Calculated properties

* perovskite lanthanum yttriate, (001)-oriented surface, slab thickness = 11.7 Å: DFT (PBEsol) electron affinity 1.78 eV
* tetragonal antiperovskite Li<sub>2</sub>HOCl, free-standing 2D crystal, 5-layer: DFT-LDA cleaving energy 2.13 J/m^2
* WTiMo2S8 (Pmm2), neutral S vacancy (next to 2 Mo and 1 W), 24-atom cell: HSE03 density of states within about 0.4 eV of the Fermi energy 0.247 states/eV per atom
* HfPd<sub>14</sub>Ag (P4/mmm), neutral vacancy on the Pd sublattice (site 1 of 5), 32-atom supercell, referenced to the pure elements: HSE06 hybrid DFT (remark: doubtful: it includes the strain energy of another functional's geometry) formation energy 1.65 eV
* ordered InP<sub>0.125</sub>As<sub>0.375</sub>Sb<sub>0.5</sub> (Cm), substitutional Ge impurity at the Sb site (site 2 of 4), 1 out of 12: r2SCAN meta-GGA calculated energy of the lowest unoccupied state relative to the highest occupied state 0.000 eV
* NbWMoCu (F-43m), substitutional Fe impurity at the Cu site, 1 out of 8: SevenNet-0 (machine-learned potential) substitutional energy -0.15 eV
* BaMg<sub>2</sub>AgGa (I4mm): r2SCAN meta-GGA density of states within about 0.4 eV of the Fermi energy 0.602 states/eV per atom
* TaPd (P4/nmm), substitutional Sb impurity at the Ta site, 1 out of 16: GAM density of states within about 0.4 eV of the Fermi energy 0.574 states/eV per atom